Computed values

Hg5Cd12GeSe6S12 in Cm by r²SCAN → ε_elec from r2SCAN 6.75
HgBeO2 in I-42d by r²SCAN → ε_elec from r2SCAN 6.12
Al4MgCaSr4N8 in C2 by r²SCAN → ε_elec from r2SCAN 5.11
TaCu2AgS4 in P-42m by r²SCAN → ε_elec from r2SCAN 5.31
ZnBeS2 in P41212 by r²SCAN → ε_elec from r2SCAN 5.02
AlRhO3 in R3c by r²SCAN → ε_elec from r2SCAN 6.96
Na2HgGeO4 in Pc by r²SCAN → ε_elec from r2SCAN 3.48
Be3Zn2Si5N10 in Pc by r²SCAN → ε_elec from r2SCAN 4.50
Ga2ScLuSrOS6 in P312 by r²SCAN → ε_elec from r2SCAN 5.25
Be4Mg3Te7 in P21 by r²SCAN → ε_elec from r2SCAN 6.08
NbS3-I in P-1 by r²SCAN → ε_elec from r2SCAN 9.46
cubic rubidium antimonide by r²SCAN → ε_elec from r2SCAN 5.89
Sb3AtI9Br5Cl18 in P1 by r²SCAN → ε_elec from r2SCAN 4.67
Ag3TaTe4 in P-43m by r²SCAN → ε_elec from r2SCAN 6.36
Al12Ba7NaKO24Te in R3m by r²SCAN → ε_elec from r2SCAN 4.19
HfZnN2 in P3m1 by r²SCAN → ε_elec from r2SCAN 7.46
Cu3PSeS3 in Pmn21 by r²SCAN → ε_elec from r2SCAN 9.46
BaPbScTaO6 in R3m by r²SCAN → ε_elec from r2SCAN 5.18
In10MgSe8S8 in R-3m by r²SCAN → ε_elec from r2SCAN 7.85
VUKO6 in P21/c by r²SCAN → ε_elec from r2SCAN 3.73
BeGe20Si10N40 in Pm by r²SCAN → ε_elec from r2SCAN 4.66
W2GaCuO8 in C2/c by r²SCAN → ε_elec from r2SCAN 6.87
SiO2 in Im-3m by r²SCAN → ε_elec from r2SCAN 1.81 [measured: SiO2 (amorphous): electronic permittivity 2.098 (extrapolated from visible refractive index, refractive index dispersion)]
CdSiSb2 in I-42d by r²SCAN → ε_elec from r2SCAN 14.82
CdHgSi2As4 in I-4 by r²SCAN → ε_elec from r2SCAN 13.42
GaTe in P-3m1 by r²SCAN → ε_elec from r2SCAN 8.83 [measured: GaTe (C2/m): electronic permittivity 6.2]
CuY2LiSe4 in P21/c by r²SCAN → ε_elec from r2SCAN 6.71
K7LiPb8O12 in P1 by r²SCAN → ε_elec from r2SCAN 4.59
CaSn(PO4)2 in C2/m by r²SCAN → ε_elec from r2SCAN 2.83
In4ZnCdSe4S4 in F-43m by r²SCAN → ε_elec from r2SCAN 7.22
calcium silicon nitride in I-42d by r²SCAN → ε_elec from r2SCAN 4.64
AlCa3As3 in Pnma by r²SCAN → ε_elec from r2SCAN 8.48